First-principles data

1. regular As-As bond with added H near the interface of Al2O3 on As-terminated In0.5Ga0.5As(001), depth 1.2 Å in the In₀.₅Ga₀.₅As, upper As-terminated (001) face against Al₂O₃, interface 1: TASK (remark: one site in one model; one charge is only metastable; includes a wider rearrangement of the stack; the same calculation in HSE06 missed its lab check) Et − Ev (+2/+1), In₀.₅Ga₀.₅As -1.16 eV